With r²SCAN+rVV10 on rescaled r²SCAN geometries, we obtain for cubic CoSi2 (cobalt disilicide) [Fm-3m] a formation energy of -0.4 eV atom⁻¹. In experiments on CoSi2 (Fm-3m), the formation enthalpy is -99 kJ/mol (298 K).